DFT results

HRhS2 in Pmn21, no. 31, biaxial ε∥ = -1%, (010) plane | r2SCAN+D3(BJ) | strain-induced change in total energy 1.848 meV/atom | mean biaxial stress (tension positive) -1.913 GPa
Si2CN4 in Aea2, no. 41, biaxial ε∥ = -0.5%, (001) plane | SevenNet-0+D3(BJ) (machine-learned potential) | strain-induced change in total energy 0.705 meV/atom | mean biaxial stress (tension positive) -1.658 GPa
Cd2SiS4 in I-42m, no. 121, +1% [100] uniaxial strain | DFT (r2SCAN) | strain-induced change in total energy 0.230 meV/atom | uniaxial stress (tension positive) 0.301 GPa
A15 Ta3Au in Pm-3n, no. 223, +0.5% [001] uniaxial strain | EAM (force field) | strain-induced change in total energy 0.318 meV/atom | uniaxial stress (tension positive) 1.074 GPa